formula	space group	theory	remark	result
TiVC2 (titanium vanadium carbide)	P4/mmm, #123	DFT-PBEsol	without LO-TO splitting	highest-frequency Γ mode without LO–TO splitting 694 cm⁻¹
cubic FeVSb	-	DFT-HSE06	-	computed Eg (direct) 2.119 eV